DFT results

Crystal & Symmetry & System & measured & Method & Remark & Result \\
\hline
monoclinic NaLiLa2Sn4O12 & Pm, no. 6 & - & - & DFT (PBEsol) & - & theoretical density 6.314 g/cc; average nearest-neighbor distance 2.108 Å; length of lattice vector a 5.586 Å; length of lattice vector b 8.051 Å; c 5.699 Å; interaxial angle β in the conventional cell 90.20 degrees \\
orthorhombic AlB3N4 & Imm2, no. 44 & P = 6 GPa & - & PBE+D3(BJ) & - & electron band mass 0.45 m_e \\
cubic Ti3NiSi8 & Pm-3m, no. 221 & - & - & BLYP & - & calculated bandgap energy 0.00 eV \\
HfTiO4 & Pmma & Pmma order with 100% unlike pairs & HfTiO4 (Pbcn): density = 7.21 g/cm³ & DFT (PBEsol) & - & theoretical density 4.348 g/cc; average nearest-neighbor distance 1.902 Å; length of lattice vector a 6.192 Å; length of lattice vector b 3.875 Å; c 9.245 Å \\
trigonal PbBrI & P3m1, no. 156 & biaxial ε∥ = +1.6%, (0001) plane & - & r2SCAN+rVV10 & - & total energy per atom referenced to zero strain 1.715 meV per atom; average in-plane stress (tensile positive) 0.468 GPa \\
monoclinic Ti2SiN4 & Cc, no. 9 & using the Ge2SiN4 cell parameters & - & DFT (PBEsol) & - & average nearest-neighbor distance 1.799 Å; average Ti-site bond length (4 nearest neighbors) 1.926 Å \\
wurtzite CdO & - & - & - & SevenNet-l3i5 (machine-learned potential) & - & wavenumber of the lowest-lying optical phonon at the Brillouin zone centre (negative if imaginary) 58.33 cm^-1 \\
orthorhombic Ga2AlAs3 & Imm2, no. 44 & - & - & DFT (PBE) & - & wavenumber of the lowest-lying optical phonon at the Brillouin zone centre (negative if imaginary) 75.96 cm^-1 \\
tetragonal ZnCdS2 & P4/mmm, no. 123 & - & - & r2SCAN meta-GGA & doubtful & density of states within about 0.2 eV of the Fermi energy 0.056 states/eV per atom \\
orthorhombic VNbO4 & Cmmm, no. 65 & biaxial ε∥ = +2%, (010) plane & - & DFT (PBEsol) & - & maximum first-shell O–neighbour separation r_max 2.026 Å; strain perpendicular to the (010) plane -0.918 % \\
rhombohedral MnZnC2O6 & R-3, no. 148 & - & - & MS2 & doubtful: it includes the strain energy of another functional's geometry & formation energy -1.43 eV per atom \\
trigonal HfSSe & P3m1, no. 156 & biaxial ε∥ = -0.5%, (0001) plane & - & DFT-LDA & - & cell volume per atom 21.5 Å3/atom \\